Computed values

## cubic RuFeCoGa [F$\bar{4}$3m]
rSCAN results
formation energy from the elements: -0.23 eV per atom

## Ga6SbAs5 [P31m], Cd substituting for Ga (site 2 of 3), 1 in 18
LDA results
calculated electronic gap between occupied and empty levels: 0.000 eV

## tetragonal B$_{5}$N$_{4}$P [I$\bar{4}$]
PBEsol results
isotropic aggregate V$_{S}$: 9.295 km s⁻¹
elastic Debye temperature θ$_{D}$: 1593 K

## rhombohedral PbCdSTe (11$\bar{2}$0) surface [R3m], 4.2 Å slab
r2SCAN results
calculated minimum direct band gap: 2.496 eV

## RuRh2Co2Al5 [Cm]
optB86b-vdW results
remark: doubtful: it includes the strain energy of another functional's geometry
formation energy from the elements: -0.82 eV per atom

## B20 PtAl [P213]
EAM (force field) results
elastic modulus C$_{11}$: 134.4 GPa
elastic modulus C$_{12}$: 153.5 GPa
elastic modulus C$_{44}$: 20.16 GPa

## trigonal ordered In$_{0.75}$Ga$_{0.25}$Se [P3m1], substitutional Zn impurity at the Ga site (Zn$_{\mathrm{Ga}}$), 1 in every 4 substituted
r2SCAN+D3(BJ) results
remark: doubtful: the moment doesn't fit the electron count, so bands are partly filled on this k-mesh
net spin magnetisation per cell: 0.556 μ_B
highest spin moment of any atom: 0.038 μ_B

## orthorhombic ordered Sb$_{2}$Se$_{1.5}$Te$_{1.5}$ (010) surface [Immm], 9.1 Å slab
HSEsol results
D(E) averaged from about 0.2 eV below to about 0.2 eV above E$_{F}$: 0.441 states/eV per atom

## Ni3Pd2Ag3 [C2]
LDA results
D(E) averaged from about 0.4 eV below to about 0.4 eV above E$_{F}$: 1.389 states/eV per atom
electron spin polarization in an energy window around E$_{F}$: -41.49 %
highest spin moment of any atom: 0.476 μ_B

## ZrFe6Ge6 [P6/mmm], (10-11) surface, 11.3 Å film
PBEsol results
remark: not the ground state
mean nearest-neighbour distance: 2.449 Å
slab thickness between the outermost nuclei: 10.28 Å
shortest interatomic distance: 2.327 Å

## tetragonal MgSc$_{3}$Ir$_{2}$ [P4/mmm], substitutional Cd impurity at the Mg site (Cd$_{\mathrm{Mg}}$), 1 in every 4 substituted
HSEsol results
D(E) averaged from about 0.4 eV below to about 0.4 eV above E$_{F}$: 0.313 states/eV per atom

## hexagonal Ti$_{3}$Se$_{4}$ [P6$_{3}$/m], substitutional N impurity at the Se site (N$_{\mathrm{Se}}$) (6-fold site), N doping level: 12.5%
OFR2 results
D(E) averaged from about 0.4 eV below to about 0.4 eV above E$_{F}$: 0.649 states/eV per atom

## tetragonal Sr$_{2}$CoPdN [P4/mmm], substitutional Hf impurity at the Sr site (Hf$_{\mathrm{Sr}}$), 1 in every 12 substituted
mBEEF results
remark: doubtful: it includes the strain energy of another functional's geometry
substitution energy: -0.34 eV

## VRh2Ga [P4/mmm], Au substituting for Rh, 1 in 16
r2SCAN results
D(E) averaged from about 0.4 eV below to about 0.4 eV above E$_{F}$: 0.599 states/eV per atom

## cubic Ti$_{2}$MoPd [Fm$\bar{3}$m]
r2SCAN results
formation energy from the elements: -0.41 eV per atom

## tetragonal NaLiFe$_{2}$P$_{2}$ [P4mm], substitutional Sb impurity at the P site (Sb$_{\mathrm{P}}$) (site 2 of 2), 1 in every 8 substituted
PBEsol+DMFT results
max. long-lived d moment (PM state): 0.274 μ_B
largest instantaneous d-shell magnetic moment: 1.726 μ_B

## tetragonal TiCu$_{3}$Zn$_{4}$ [P4/mmm], substitutional Ag impurity at the Cu site (Ag$_{\mathrm{Cu}}$) (site 2 of 3), 1 in every 12 substituted
BEEF-vdW results
D(E) averaged from about 0.4 eV below to about 0.4 eV above E$_{F}$: 0.506 states/eV per atom

## kesterite Cu$_{2}$ZnSnSe$_{4}$, substitutional Re impurity at the Cu site (Re$_{\mathrm{Cu}}$) (site 1 of 2), 1 in every 10 substituted
PBEsol results
remark: doubtful
substitution energy: 3.13 eV

## full-Heusler TiMn$_{2}$Al
TM results
remark: doubtful
D(E) averaged from about 0.4 eV below to about 0.4 eV above E$_{F}$: 0.605 states/eV per atom
electron spin polarization in an energy window around E$_{F}$: -81.32 %
highest spin moment of any atom: 1.809 μ_B

## orthorhombic Ga$_{2}$BN$_{3}$ (100) surface [Imm2], 7.4 Å slab
vdW-DF2 results
ionization energy: 5.63 eV

## monoclinic AgHS [C2/m]
TPSSh results
calculated largest gap near E$_{F}$: 1.355 eV
calculated electronic gap between occupied and empty levels: 1.355 eV

## tetragonal Ba$_{3}$LaAg$_{4}$ [P4/mmm]
PBEsol results
atomic volume: 30.5 Å³ per atom

## orthorhombic Ti$_{6}$Mo$_{2}$AlCo$_{3}$ [Cmmm]
r2SCAN results
formation energy from the elements: -0.28 eV per atom

## trigonal W$_{3}$MoS$_{4}$Se$_{2}$Te$_{2}$ [P3m1], substitutional P impurity at the S site (P$_{\mathrm{S}}$) (site 4 of 4), 1 in every 16 substituted
rVV10 results
calculated electronic gap between occupied and empty levels: 0.000 eV

## tetragonal Ti$_{3}$CoPd$_{2}$ (110) surface [P4/mmm], 7.9 Å slab
PBEsol results
mean nearest-neighbour distance: 2.575 Å
slab thickness between the outermost nuclei: 6.197 Å
shortest interatomic distance: 2.394 Å

## tetragonal MnFe$_{2}$PdNi$_{2}$ (110) surface [P4/mmm], 7.4 Å slab
PBEsol results
surface formation energy: 2.29 J m⁻²

## orthorhombic MgHfPd$_{2}$ [Cmmm]
r2SCAN results
atomic volume: 17.4 Å³ per atom

## tetragonal LaAl$_{3}$Si [I4mm], substitutional Ge impurity at the Al site (Ge$_{\mathrm{Al}}$) (5-fold site), 1 in every 15 substituted
r2SCAN results
substitution energy: -0.18 eV

## LaPt4Ge12 [Im-3], neutral H interstitial, 34-atom cell, from the pure elements
r2SCAN+SOC results
remark: doubtful: it includes the strain energy of another functional's geometry
formation enthalpy: 0.31 eV

## monoclinic InGa$_{2}$As$_{2}$Sb [Cm], neutral interstitial H atom (H$_{\mathrm{i}}$), 36-site supercell, all Δμ = 0 relative to the elemental phases
SevenNet-l3i5 (machine-learned potential) results
formation enthalpy: 1.00 eV

## rhombohedral SrCa$_{8}$Bi$_{6}$ [R$\bar{3}$]
HSE06 results
calculated E$_{g}$: 0.92 eV

## orthorhombic In$_{8}$Bi$_{7}$P [Imm2]
PET-OMat-S (machine-learned potential) results
formation energy from the elements: 0.07 eV per atom